{"compound": "Cu3AsSe3S", "space_group": "R3m", "system": "keeping the Cu3TaSe3S lattice", "method": "DFT-LDA", "density of states within about 0.2 eV of the Fermi level [states/eV per atom]": 0.616}
{"compound": "PbF2", "system": "sheet", "method": "DFT (PBEsol)", "mean in-plane Young's modulus of the sheet [N/m]": 30.19}